Q: What does transition-state theory on optB88-vdW//r2SCAN+rVV10 give for the reaction [C5H7O2]* + WF6 → F* + [C5H7O2]WF5* at a full inhibitor layer of acetylacetone (enol) (bound by Hacac → C5H7O2* + ½ H2; 3.4 per nm²), less one molecule per cell, on bare (100) face of TiN (surface cell area 1.78 nm², p = 10 Pa) (remark: not checked against measurements; from a constrained structure, not a true saddle; its electronic state is in doubt; other bonds change too; the adsorbed precursor is ionized, so this holds only at about one per cell; with estimated vibrations)?
A: The log10 of the net rate per site in s⁻¹ at 250 °C, ignoring competing reactions is 3.0, the log10 of the net rate per site in s⁻¹ at 400 °C, ignoring competing reactions is 2.2 and the log10 of the net rate per site in s⁻¹ at 550 °C, ignoring competing reactions is 1.7.